Computed values

amorphous Ga-Zn-O with Ga:Zn = 1:1, Ga atom (with a share of the trapped electrons; neighbours O at 1.80 and 1.90 Å; H at 2.14 Å; nearest metal Zn at 2.35 Å; 1.85 Å from the defect) at an O vacancy holding one H (charge -1; as H on metal; the missing O was bonded to 2 Ga and 1 Zn; nearest metals Ga at 1.8 Å, Ga at 1.8 Å, Zn at 2.4 Å, Zn at 3.0 Å and Zn at 3.3 Å) by r2SCAN (remark: such values missed their lab check; a learned potential made the glass; metals trap two of the electrons; the sign means little, as η is near 1) -> C_Q (e²qQ/h) of ⁷¹Ga -50.5 MHz, EFG asymmetry parameter η 0.96
reaction Ru(EtCp)(dmpd)* + O* → Ru(cyclo[C(CH2CH3)CCHCHCH])(dmpd)* + OH* on Ru(10-15) precovered with 5.9 O per nm², 1.69 nm² cell, dmpd: 2,4-dimethylpentadienyl by optB88-vdW//rev-vdW-DF2 (remark: the same calculation in rev-vdW-DF2 missed its lab check on clean surfaces' barriers; the layer rearranges into a higher form than its reference, and a lower one may exist; the barrier may be far too high, as the path may not begin at the reactant's lowest pose; the search may have missed a lower arrangement of the layer) -> energy barrier measured from the isolated adsorbed reactants 1.99 eV